Calculated properties

PBEsol on r2SCAN geometries run on (001)-oriented monoclinic HfO2 between (001)-oriented Ti3AlC electrodes, Cl on O's site (2.2 Å into the monoclinic HfO2(001) from the electrode's outer plane; nearest its centre are Cl at 0.0 Å, Ti at 2.4 Å and Hf at 2.4 Å) in a stack (remark: atoms' shifts narrowly missed their lab check; one small model of the interface; the stack's own moments are left out) finished: defect-induced Ti 2p core-level binding-energy shift without final-state effects, for an individual atom 2.4 Å from the defect centre = -0.42 eV, defect-induced Hf 4f core-level binding-energy shift without final-state effects, for an individual atom 2.4 Å from the defect centre = 0.06 eV, defect-induced Hf 4f core-level binding-energy shift without final-state effects, for an individual atom 2.6 Å from the defect centre = -0.29 eV, defect-induced O 1s core-level binding-energy shift without final-state effects, for an individual atom 2.7 Å from the defect centre = -0.11 eV, initial-state O 1s core-level shift (CLS) in binding energy due to the defect for a single atom at 2.9 Å from its centre (lower in value of 2 inequivalent sites there) = -0.29 eV, initial-state O 1s BE shift due to the defect for the atom with the higher of 2 distinct values 2.9 Å from its center = 0.15 eV